Q: What does HSE06 hybrid DFT give for an arsenic monovacancy (V_As) in ZB gallium arsenide (charge 0, spin 1/2, about Cs symmetry, nucleus: As with 4 Ga at 2.45 to 2.49 Å, 2.49 Å from the atom with the most spin) (remark: this charge is never the stable one; the isotropic part lacks core polarization; in a test radical the isotropic part was over 25% off the all-electron value)?
A: The ⁷⁵As hyperfine principal component A_1 (ordered by increasing magnitude) is 92.7 MHz, the arsenic-75 hyperfine tensor eigenvalue with the middle absolute value is 96.1 MHz and the largest-magnitude principal value of the ⁷⁵As hyperfine tensor is 137 MHz.

Q: What does HSE06 hybrid DFT give for the arsenic–hydrogen complex (As_Si–H_i) in alpha-quartz silica (charge +1, spin 1/2, about C1 symmetry, nucleus: As with 4 O at 1.71 to 2.20 Å, part of the defect and with the most spin) (remark: this charge is never the stable one; the isotropic part lacks core polarization; in a test radical the isotropic part was over 25% off the all-electron value)?
A: The ⁷⁵As hyperfine principal component A_1 (ordered by increasing magnitude) is 4002 MHz, the arsenic-75 hyperfine tensor eigenvalue with the middle absolute value is 4024 MHz and the largest-magnitude principal value of the ⁷⁵As hyperfine tensor is 4354 MHz.